MgMoO₄ (magnesium molybdate) in I4₁/amd, No. 141 by MACE-MPA-0 (machine-learned potential) (remark: without LO-TO splitting) => ω_max(Γ) 916 cm-1
rock-salt ScAs in Fm-3m, +2% biaxial strain in the (001) plane by PBE (remark: without LO-TO splitting) => ω_max(Γ) 242 cm-1
GeSnO₃ in Pm3̄m, No. 221 by PBE (remark: without LO-TO splitting) => ω_max(Γ) 688 cm-1
NbZr₃Si₂Ge₂ in Pm, No. 6 by PET-MAD-S 1.6 (machine-learned potential) (remark: without LO-TO splitting) => ω_max(Γ) 349 cm-1
Ni₄TiAl₃ in Im3̄m, No. 229 by PBEsol (remark: without LO-TO splitting) => ω_max(Γ) 353 cm-1
SnBi in I4̄m2, No. 119, +3.6% biaxial strain in the (100) plane by PBE (remark: without LO-TO splitting) => ω_max(Γ) 76 cm-1
rutile (titanium(IV) oxide), -0.75% biaxial strain in the (001) plane by PET-OMat-S (machine-learned potential) (remark: without LO-TO splitting) => ω_max(Γ) 782 cm-1 [measured: unstrained TiO2 (rutile, P42/mnm): highest zone-centre phonon = 826 cm⁻¹ (Raman-active B2g mode)]
CSi₃ in R3m, No. 160 by PBEsol (remark: without LO-TO splitting) => ω_max(Γ) 712 cm-1
Al₂NP in R3m, No. 160, -1.5% biaxial strain in the (0001) plane by PBE (remark: without LO-TO splitting) => ω_max(Γ) 629 cm-1
ordered MoS₁.₅Se₀.₅ in P3m1, No. 156, +3% uniaxial strain along [1-100], other dimensions held by MACE-MPA-0+D3(BJ) (machine-learned potential) (remark: without LO-TO splitting) => ω_max(Γ) 462 cm-1
TiTaO₄ in P4̄m2, No. 115 by SevenNet-l3i5 (machine-learned potential) (remark: without LO-TO splitting) => ω_max(Γ) 625 cm-1
PtAgSn₂ in P3̄m1, No. 164, on the lattice of PtCuSn2 by PET-OMat-S (machine-learned potential) (remark: without LO-TO splitting) => ω_max(Γ) 256 cm-1